Computed values

HSE06 gives AsInS2Te (space group Imm2) (remark: doubtful: the step to a band edge, which was taken from another method's bands, may not hold here) a calculated E_g (direct) of 0.633 eV.
PBE gives Mn6PtNi5 (space group P2/m) (-2.4% biaxial strain parallel to (010)) a first-shell Pt bond distance (max.) of 3.022 Å and a strain perpendicular to the (010) plane of 4.294 %.
When Co2SiO4 (Pnma) is measured, the formation enthalpy is -2.071 eV/atom (298 K). AM05 gives gamma-cobalt orthosilicate (remark: doubtful: it includes the strain energy of another functional's geometry) a ΔE_f of -1.5 eV per atom.
PBE+D3(BJ) gives WMoS2Se2 (space group P-6m2) (-1.5% biaxial strain parallel to (0001)) a strain energy of 7.045 meV/atom and an average of the two in-plane principal stresses (tension taken as positive) of -4.080 GPa.
r2SCAN+rVV10 gives HfNb4C5 (space group R-3m) (+1.2% biaxial strain parallel to (0001)) a volume of 12 Å3/atom.
r2SCAN predicts that HgMg3S2Se2 (space group Pmm2) has a conduction-band effective mass of 0.23 m0.
LDA predicts that TaNbN2 (space group P2/m) (at 3 GPa) has a density of states N(E) averaged over approximately E_F ± 0.4 eV of 0.416 states/eV per atom.
revTPSS predicts that Al2PSb (space group R3m) has a calculated E_g (direct) of 0.603 eV.
MACE-MPA-0 (machine-learned potential) gives Cu2InGaO4 (space group P2/m) a volume of 13 Å3/atom.
PBEsol predicts that Mg6LuSc (space group P-6m2) (applied [11-20]–[0001] shear of +5.4%) has a density of states N(E) averaged over approximately E_F ± 0.2 eV of 0.856 states/eV per atom, a strain energy of 3.635 meV/atom and a shear component of the stress tensor of 0.989 GPa.
PBE predicts that PZT 50/50 (space group P4mm) has a m_h* (harmonic average over directions) of 0.541 m0.
PBE predicts that Ge3Si5C4 (space group Pm) (at 10 GPa) has a first-shell Si bond distance (max.) of 2.525 Å and a (V − V_0)/V_0 of -7.289 %.